Computed values

compound & symmetry & functional & a [Å] & unit cell dimension c [Å] \\
\hline
Sb2TeSe & P3m1, #156 & PBE+D3(BJ) & 4.196 & 22.68 \\